Simulation summary

bare Si(100), with buckled dimers (p(2×2)), surface Si atom (bonded to 3 Si, and to Si of the adsorbate; 0.4 Å below the adsorbate-free surface's top heavy atom) beside reacted SiI4 (split into I2Si (on Si) and 2 × I (on Si)), coverage 0.85 per nm² | HSE06 ΔSCF on r2SCAN+rVV10 geometries (remark: its lab check passed, but had no case like this; other products may be lower) | Si 2p3/2 XPS binding energy referred to the vacuum level of the surface before adsorption and calibrated to a single measured peak 104.16 eV | Si 2p3/2 core-level shift with respect to the substrate line -0.13 eV